At the r2SCAN meta-GGA level, GaCuMg2Se4 [I-4] shows a formation energy of -1.00 eV/atom.
According to r2SCAN meta-GGA, CoNiZrHf [F-43m] (remark: doubtful: a missing or small moment may come from starting with too little spin, or none) has a formation energy of -0.28 eV/atom.
At the DFT (PBEsol) level, ScC2 [C2/c] shows a formation energy of -0.16 eV/atom.
According to HSE06 hybrid DFT, zirconium nitride chloride [P4/nmm] (remark: doubtful: it includes the strain energy of another functional's geometry) has a formation energy of -1.80 eV/atom.
According to DFT (PBEsol), Al2TiSc3O9 [P-3m1] has a formation energy of -2.95 eV/atom.
According to r2SCAN meta-GGA, Ca3NbAu4 [P4/mmm] has a formation energy of -0.52 eV/atom.
At the HSE06 hybrid DFT level, LiNa2SbSe4 [I-4] shows a formation energy of -0.84 eV/atom.
According to DFT (PBEsol), NaKRbSb [P63mc] has a formation energy of -0.42 eV/atom.
According to HSE06 hybrid DFT, CuMg2 [P-3m1] (remark: doubtful: it includes the strain energy of another functional's geometry) has a formation energy of 0.10 eV/atom. Experiment gives CuMg2 (Fddd) a formation enthalpy of -28.8 kJ/mol (298 K).
At the rev-vdW-DF2 level, Al2SeS [P-6m2] shows a formation energy of -0.86 eV/atom.
At the SCAN level, PbSnPd5 [P4/mmm] (remark: doubtful: it includes the strain energy of another functional's geometry) shows a formation energy of -0.37 eV/atom.
According to r2SCAN meta-GGA, AlAgSiO4 [I-4] has a formation energy of -2.55 eV/atom.
At the DFT (PBEsol) level, NbBaO3 [P63/mmc] shows a formation energy of -2.96 eV/atom.
At the r2SCAN meta-GGA level, Ge6Pb2O [P-3m1] (remark: doubtful: it includes the strain energy of another functional's geometry) shows a formation energy of 0.25 eV/atom.
According to revTPSS, Hf4Si2CN [P-3m1] has a formation energy of -1.08 eV/atom.
At the MS-B86bl level, SnCdPb2Te4 [Imm2] (remark: doubtful: it includes the strain energy of another functional's geometry) shows a formation energy of -0.31 eV/atom.